Simulation summary

* Fe2Li4O5 (space group Cmmm, No. 65): r2SCAN+U shifted to the HSE06 gap direct absorption onset at α = 1 μm⁻¹ 3.72 eV, calculated blueshift of the absorption onset from the bandgap 0.28 eV, direct absorption onset at α = 10 μm⁻¹ 3.92 eV, direct contribution to the absorption coefficient at 589 nm 0.00 per μm, theoretical maximum power conversion efficiency of a 0.5 μm thick solar cell from direct absorption 0.6 %
* Cl6CsSrU (space group P-31c, No. 163): r2SCAN+U shifted to the HSE06 gap direct absorption onset at α = 1 μm⁻¹ 3.31 eV, calculated blueshift of the absorption onset from the bandgap 0.01 eV, direct absorption onset at α = 10 μm⁻¹ 3.64 eV, direct contribution to the absorption coefficient at 589 nm 0.00 per μm, theoretical maximum power conversion efficiency of a 0.5 μm thick solar cell from direct absorption 1.6 %
* C12H12N2O2 (space group C2/c, No. 15): r2SCAN+rVV10 shifted to the HSE06 gap direct absorption onset at α = 1 μm⁻¹ 3.68 eV, calculated blueshift of the absorption onset from the bandgap 0.05 eV, direct absorption onset at α = 10 μm⁻¹ 3.71 eV, direct contribution to the absorption coefficient at 589 nm 0.00 per μm, theoretical maximum power conversion efficiency of a 0.5 μm thick solar cell from direct absorption 0.6 %
* CsO5Sr2Ta (space group Immm, No. 71): r2SCAN shifted to the HSE06 gap direct absorption onset at α = 1 μm⁻¹ 5.22 eV, calculated blueshift of the absorption onset from the bandgap 0.28 eV, direct absorption onset at α = 10 μm⁻¹ 5.63 eV, direct contribution to the absorption coefficient at 589 nm 0.00 per μm, theoretical maximum power conversion efficiency of a 0.5 μm thick solar cell from direct absorption 0.0 %
* HfO8PbV2 (space group P-3m1, No. 164): r2SCAN shifted to the HSE06 gap direct absorption onset at α = 1 μm⁻¹ 4.90 eV, calculated blueshift of the absorption onset from the bandgap 0.29 eV, direct absorption onset at α = 10 μm⁻¹ 4.95 eV, direct contribution to the absorption coefficient at 589 nm 0.00 per μm, theoretical maximum power conversion efficiency of a 0.5 μm thick solar cell from direct absorption 0.0 %
* Cl8Ga2InTl (space group P-3, No. 147): r2SCAN+rVV10 shifted to the HSE06 gap direct absorption onset at α = 1 μm⁻¹ 4.62 eV, calculated blueshift of the absorption onset from the bandgap 0.02 eV, direct absorption onset at α = 10 μm⁻¹ 4.77 eV, direct contribution to the absorption coefficient at 589 nm 0.00 per μm, theoretical maximum power conversion efficiency of a 0.5 μm thick solar cell from direct absorption 0.0 %
* Fe3H6KO14Se2 (space group R-3m, No. 166): r2SCAN+U shifted to the HSE06 gap direct absorption onset at α = 1 μm⁻¹ 3.53 eV, calculated blueshift of the absorption onset from the bandgap 0.26 eV, direct absorption onset at α = 10 μm⁻¹ 4.34 eV, direct contribution to the absorption coefficient at 589 nm 0.00 per μm, theoretical maximum power conversion efficiency of a 0.5 μm thick solar cell from direct absorption 1.0 %
* C9H14ClNO4S2 (space group P-1, No. 2): r2SCAN+rVV10 shifted to the HSE06 gap direct absorption onset at α = 1 μm⁻¹ 4.95 eV, calculated blueshift of the absorption onset from the bandgap 0.18 eV, direct absorption onset at α = 10 μm⁻¹ 5.19 eV, direct contribution to the absorption coefficient at 589 nm 0.00 per μm, theoretical maximum power conversion efficiency of a 0.5 μm thick solar cell from direct absorption 0.0 %